First-principles data

Ge3Si2C (I-4m2) by PBEsol → lowest optical phonon at the zone centre (negative if imaginary) 86.26 cm⁻¹
AgInHfS3 (Cmcm) by PBEsol → lowest optical phonon at the zone centre (negative if imaginary) 13.30 cm⁻¹
Pd2TeSe6 (P-31m) by SevenNet-l3i5 (machine-learned potential) → lowest optical phonon at the zone centre (negative if imaginary) 41.08 cm⁻¹
AgCu4Al2 (I4/mmm) by PET-OMat-S (machine-learned potential) → lowest optical phonon at the zone centre (negative if imaginary) 88.74 cm⁻¹